Calculated properties

According to r2SCAN+rVV10, a free-standing (100) film of 6 cation layers cut from monoclinic (P21/c) HfO2 (with 1 NH3 taken up on each face per 27 Å² cell) (remark: not checked against measurements) has a cation interlayer distance d_1,2, counted from the surface and averaged over the two sides of the slab of 2.204 Å, a cation interlayer distance d_2,3, counted from the surface and averaged over the two sides of the slab of 2.783 Å and a cation interlayer distance d_3,4, counted from the surface and averaged over the two sides of the slab of 2.230 Å.